At the HSE06+SOC level, YbMg2Sb2 in P-3m1, No. 164 shows a σa/τ (undoped, 600 K) of 0.010 ×10¹⁸ per Ω m s, a σa/τ (undoped, 900 K) of 0.22 ×10¹⁸ per Ω m s, an intrinsic c-axis conductivity normalised by the relaxation time τ at 600 K of 0.0060 ×10¹⁸ per Ω m s and an intrinsic c-axis conductivity normalised by the relaxation time τ at 900 K of 0.078 ×10¹⁸ per Ω m s. According to r2SCAN+U, LaCr(PO4)2 in P-3, No. 147 has an average on-site IFC (La) of 126 N/m, an average on-site IFC (Cr) of 409 N/m, an average on-site IFC (P) of 1021 N/m and an average on-site IFC (O) of 353 N/m. At the r2SCAN level, BaU2O7 in I41/amd, No. 141 (remark: has imaginary modes) shows a largest imaginary phonon frequency of -18 cm⁻¹, a maximum phonon wavenumber of 812 cm⁻¹ and a highest zone-centre LO frequency of 812 cm⁻¹. Experiment gives Nb2Pt (P42/mnm) a band gap of 0 eV (a metal, no gap). At the r2SCAN level, sigma-Nb2Pt shows a calculated energy band gap of 0.0 eV. At the r2SCAN+SOC level, conduction electrons in Ta2PtSe7 in C2/m, No. 12 (remark: The undoped crystal's own electrons and holes change the coefficient by 10 μV/K or more up to 10²⁰ per cm³ at 300 K, up to 10²¹ at 600 K and up to 10²¹ at 900 K, and the second set's often at heavier doping and lower temperature too. Those values hang on the overlap, and on giving electrons and holes the same relaxation time. r2SCAN can close a real gap. HSE06 gives these bands no gap) shows a Seebeck coefficient (1e+18 cm⁻³ doping, 600 K) of -11 uV/K, a Seebeck coefficient (1e+19 cm⁻³ doping, 600 K) of -11 uV/K, a Seebeck coefficient (1e+20 cm⁻³ doping, 600 K) of -11 uV/K and a Seebeck coefficient (1e+21 cm⁻³ doping, 600 K) of -39 uV/K. At the r2SCAN level, GdZnPO in R-3m, No. 166 shows a formation energy per atom of -2.0 eV per atom. At the r2SCAN+U level, pyroxene SrCoGe2O6 (at 600 K) shows a lattice thermal conductivity (kL) of 2.7 W/m-K, a monoisotopic lattice thermal conductivity of 2.7 W/m-K, a lattice thermal conductivity κL for 100 nm grains of 2.2 W/m-K, a lattice thermal diffusivity αL of 0.89 mm²/s, a CV per unit volume of 3.02 MJ/(m³ K) and a heat-capacity-weighted phonon–phonon linewidth in per cent of frequency of 4.2. According to r2SCAN+rVV10, Ga2SeS in P-3m1, No. 164 (at 600 K) has a median phonon group velocity (heat-carrying modes, minimum-κ direction) of 1.4 km/s and a median phonon scattering time for heat-carrying modes in the direction of poorest heat conduction of 40 ps.